First-principles data

- rhombohedral AgNb$_4$S$_8$ (space group R3m): r2SCAN+rVV10 bulk modulus 48.6 GPa
- Cr3Ir5 (space group I4/mmm): r²SCAN total magnetic moment per atom 0.0 Bohr magnetons per atom
- tetragonal Sr$_2$YPt$_4$Zn$_3$ (space group P$\bar{4}$m2): r²SCAN Bader partial charge averaged over Sr sites 1.42 e, Bader partial charge averaged over Y sites 1.65 e, Bader partial charge averaged over Pt sites -1.26 e, Bader partial charge averaged over Zn sites 0.18 e
- Sr2YTaO6 (space group P21/c): r²SCAN elastic shear modulus 79.8 GPa, Young's modulus (Y) 203 GPa, lateral contraction ratio ν 0.27, mass density 6.38 g/cm^3, bulk modulus 150 GPa, Ranganathan–Ostoja-Starzewski anisotropy index 0.11
- ScCuAs2O7 (space group C2, No. 5): r²SCAN electron m* at 9° relative to [101] 0.43 m₀, electron m* at 11° relative to [10$\bar{1}$] 0.49 m₀, electron effective mass along [010] 0.56 m₀
- orthorhombic Mg$_8$IrSn$_2$ (space group Immm): r²SCAN L* 84, CIELAB a* -3, color parameter b* -1, CIE 1976 a,b chroma 3
- RbCdBr3 (space group Pnma): r2SCAN+rVV10 E$_{hull}$ 0.0 meV per atom, cohesion energy 2.78 eV atom⁻¹, mass density 4.73 g/cm^3; vs measured: density = 4.68 g/cm³ (NH4CdCl3 type)
- ZrTi2Cu (space group Immm): r²SCAN mean Bader atomic volume of zirconium 17.8 Å^3, mean Bader atomic volume of titanium 16.0 Å^3, mean Bader atomic volume of copper 19.7 Å^3
- AgAl3 (space group R-3m): r²SCAN optical dielectric constant (real part, 633 nm) -32, imaginary permittivity ε″ at 633 nm 26
- tetragonal Ba$_4$SbPO (space group I4mm): r2SCAN+rVV10 C11 66.7 GPa, C12 30.2 GPa, C13 24.2 GPa, C33 68.5 GPa, C44 17.2 GPa, C66 24.2 GPa
- LiZnAcF6 (space group P312): r2SCAN shifted to the HSE06 gap ordinary index n$_o$ at 589 nm (E ⊥ c) 1.49, index of refraction for c-polarized light (589 nm) 1.50
- HfZr3In2C2 (space group P3m1): r²SCAN Bader partial charge averaged over Hf sites 1.64 e, Bader partial charge averaged over Zr sites 1.59 e, Bader partial charge averaged over In sites -0.95 e, Bader partial charge averaged over C sites -2.26 e